Computed values

Formula	Case	Theory	Remark	Result
In–O cleavage of [In(OH)3-OSi(OH)3]⁻(aq) by OH⁻(aq) (In silicate cluster model)	3 further explicit waters, etchant at 1 mol/L, hydrolysis	ωB97M-V/C-PCM//B3LYP-D4	this method missed its lab check; continuum solvation is poor at so high a charge; the metal has fewer neighbors than in many solids, so may react far more easily than its film; the metal may hold too few waters; ωB97M-V's barriers on metals are below measured ones; forms with a further bridge, which can be much lower, were left out	Gibbs energy of activation at 25 °C taken as the largest increase from the reactants or any preceding minimum 35.6 kJ/mol; lg(k/s⁻¹) per bond from Eyring theory at 25 °C and c(etchant) = 1 mol/L 6.6
Si–O scission in SiO2 by NH2OH(aq) (attacking atom: O, cluster model: Si(OSiH3)F2-OSiH3)	3 further explicit waters, etchant at 1 mol/L, associative path	ωB97M-V/SMD//B3LYP-D4	this method missed its lab check	Gibbs free energy barrier at 25 °C (largest rise from the reactants or any preceding minimum, including off-path minima) 50.8 kJ/mol; lg(k/s⁻¹) per bond from Eyring theory at 25 °C and c(etchant) = 1 mol/L 3.9; dilute-limit log k at 25 °C (k = second-order Eyring rate constant per bond in M⁻¹ s⁻¹) 4.1
aqueous cleavage of the Si-O bond of C8H24O4Si4 (SMILES C[Si]1(C)O[Si](C)(C)O[Si:1](C)(C)[O:2][Si](C)(C)O1, between its mapped atoms) by acid hydrolysis with H3O⁺	3 further explicit waters, etchant at 1 mol/L, an alternative to the lowest path found, direct path with no adduct	r²SCAN-D4/SMD//B3LYP-D4	this method missed its lab check; probably too high, as the hydronium must stay beside the bond	Gibbs energy of activation at 25 °C taken as the largest increase from the reactants or any preceding minimum 104.2 kJ/mol
combined attack of HF and H3O⁺ on a Sn(OH)2F-OSn(OH)3 cluster representing SnO2 with Sn–O bond rupture in aqueous medium	3 further explicit waters, etchant at 1 mol/L, its parts already together, an alternative to the lowest path found, a path on which the metal first binds the new group	r²SCAN-D4/SMD//B3LYP-D4	this method missed its lab check; the vibrations don't confirm a saddle; the metal has fewer neighbors than in many solids, so may react far more easily than its film; the metal may hold too few waters; ωB97M-V's barriers on metals are below measured ones; forms with a further bridge, which can be much lower, were left out	Gibbs energy of activation at 25 °C taken as the largest increase from the reactants or any preceding minimum 68.0 kJ/mol
aqueous germanium–germanium bond oxidation in the GeHF2–GeH3 cluster model of Ge with HO2⁻ as the oxidant	3 further explicit waters, etchant at 1 mol/L, multistep oxidation	PBE0-D3(BJ)/SMD//B3LYP-D4	this method missed its lab check; ωB97M-V's barriers for Ge and SiGe are far above those from measured etch rates	Gibbs free energy barrier at 25 °C (largest rise from the reactants or any preceding minimum, including off-path minima) 79.3 kJ/mol; lg(k/s⁻¹) per bond from Eyring theory at 25 °C and c(etchant) = 1 mol/L -1.1
the aqueous cleavage of the Si-Br bond of SiH2(SiH3)-Br (a cluster model of silicon after a halogen's etch) by water (helped by HF)	3 further explicit waters, etchant at 1 mol/L, associative path	LC-ωPBE-D3(BJ)/SMD//B3LYP-D4	this method missed its lab check; rough, as its top isn't a saddle	Gibbs free energy barrier at 25 °C (largest rise from the reactants or any preceding minimum, including off-path minima) 38.4 kJ/mol; lg(k/s⁻¹) per bond from Eyring theory at 25 °C and c(etchant) = 1 mol/L 6.1
Ge–Si bond cleavage in Ge(SiH3)(OH)2-SiH3 (SiGe cluster model) by HF with HCl in aqueous solution	3 further explicit waters, etchant at 1 mol/L, its parts already together, associative path	r²SCAN-D4/SMD//B3LYP-D4	this method missed its lab check; ωB97M-V's barriers for Ge and SiGe are far above those from measured etch rates	Gibbs energy of activation at 25 °C taken as the largest increase from the reactants or any preceding minimum 135.2 kJ/mol; log10 of the reaction rate per bond in 1/s from the Eyring equation at 25 °C with the preassociated etchant complex at 1 M -10.9
aqueous-phase scission of the indium–nitrogen bond in In(OH)F(H2O)-NHIn(OH)2(H2O) (a molecular model for InN) by the F⁻ ion	3 further explicit waters, etchant at 1 mol/L, a path on which the metal first binds the new group	r²SCAN-D4/SMD//B3LYP-D4	this method missed its lab check; the metal has fewer neighbors than in many solids, so may react far more easily than its film; the metal may hold too few waters; ωB97M-V's barriers on metals are below measured ones; forms with a further bridge, which can be much lower, were left out	Gibbs energy of activation at 25 °C taken as the largest increase from the reactants or any preceding minimum 61.6 kJ/mol; lg(k/s⁻¹) per bond from Eyring theory at 25 °C and c(etchant) = 1 mol/L 2.0
the aqueous cleavage of the Ge-F bond of [GeF5-F]²⁻ by water (helped by HF)	3 further explicit waters, etchant at 1 mol/L, dissociative path	LC-ωPBE-D3(BJ)/SMD//B3LYP-D4	this method missed its lab check; continuum solvation is poor at so high a charge	Gibbs energy of activation at 25 °C taken as the largest increase from the reactants or any preceding minimum 87.4 kJ/mol; lg(k/s⁻¹) per bond from Eyring theory at 25 °C and c(etchant) = 1 mol/L -2.5
aqueous cleavage of the Si-P bond of SiH2(OH)-PH2 (a cluster model of phosphorus-doped silicon) by HF2⁻	3 further explicit waters, etchant at 1 mol/L, associative path	ωB97M-V/C-PCM//B3LYP-D4	this method missed its lab check; rough, as its top isn't a saddle	Gibbs energy of activation at 25 °C taken as the largest increase from the reactants or any preceding minimum 56.6 kJ/mol; lg(k/s⁻¹) per bond from Eyring theory at 25 °C and c(etchant) = 1 mol/L 2.9
aqueous-phase scission of the Si-O linkage by HF with H3O⁺ in the Si(CH3)(OH)2-OSiH3 cluster representing a low-κ organosilicate dielectric	3 further explicit waters, etchant at 1 mol/L, its parts already together, an alternative to the lowest path found, associative path	PBE0-D3(BJ)/SMD//B3LYP-D4	this method missed its lab check	Gibbs energy of activation at 25 °C taken as the largest increase from the reactants or any preceding minimum 67.0 kJ/mol
Y–O bond cleavage in Y(OH)F(H2O)-OY(OH)2(H2O) (a cluster model of Y2O3) by HCl in aqueous solution	3 further explicit waters, etchant at 1 mol/L, its parts already together, an alternative to the lowest path found, a path on which the metal first binds the new group	PBE0-D3(BJ)/SMD//B3LYP-D4	this method missed its lab check; the metal has fewer neighbors than in many solids, so may react far more easily than its film; the metal may hold too few waters; ωB97M-V's barriers on metals are below measured ones; forms with a further bridge, which can be much lower, were left out	Gibbs energy of activation at 25 °C taken as the largest increase from the reactants or any preceding minimum 46.2 kJ/mol
NH3-assisted Si(NH2)2F-NHSiH3 + H2O reaction (aqueous Si–N cleavage, silicon nitride cluster model)	3 further explicit waters, etchant at 1 mol/L, associative path	PBE0-D3(BJ)/SMD//B3LYP-D4	this method missed its lab check; probably overstates the barrier, as another protonated group would leave first; another path, with a much lower barrier, may be taken instead; ωB97M-V's Si-N barriers are far below those from measured etch rates	Gibbs energy of activation at 25 °C taken as the largest increase from the reactants or any preceding minimum 46.6 kJ/mol; lg(k/s⁻¹) per bond from Eyring theory at 25 °C and c(etchant) = 1 mol/L 4.6
H3O⁺-mediated Ga–As bond hydrolysis in Ga(OH)2(H2O)–AsH2 (GaAs cluster model) in aqueous solution	3 further explicit waters, etchant at 1 mol/L, hydrolysis	LC-ωPBE-D3(BJ)/SMD//B3LYP-D4	this method missed its lab check; the metal has fewer neighbors than in many solids, so may react far more easily than its film; the metal may hold too few waters; ωB97M-V's barriers on metals are below measured ones	Gibbs energy of activation at 25 °C taken as the largest increase from the reactants or any preceding minimum 55.6 kJ/mol; lg(k/s⁻¹) per bond from Eyring theory at 25 °C and c(etchant) = 1 mol/L 3.1
the aqueous cleavage of the Y-O bond of Y(OH)F(H2O)-OY(OH)2(H2O) (a cluster model of Y2O3) by HF2⁻	3 further explicit waters, etchant at 1 mol/L, an alternative to the lowest path found, a path on which the metal first binds the new group	ωB97M-V/SMD//B3LYP-D4	this method missed its lab check; the metal has fewer neighbors than in many solids, so may react far more easily than its film; the metal may hold too few waters; ωB97M-V's barriers on metals are below measured ones; forms with a further bridge, which can be much lower, were left out	Gibbs energy of activation at 25 °C taken as the largest increase from the reactants or any preceding minimum 50.3 kJ/mol
aqueous-phase scission of the Si-C linkage by HF in the Si(OH)3-CH3 cluster representing a low-κ SiCOH dielectric	3 further explicit waters, etchant at 1 mol/L, a second alternative to the lowest path found, dissociative path	DLPNO-CCSD(T)/CBS//B3LYP-D4 plus ωB97M-V/SMD solvation	this method missed its lab check; rough, as a constrained structure stands in for a saddle	Gibbs energy of activation at 25 °C taken as the largest increase from the reactants or any preceding minimum 198.9 kJ/mol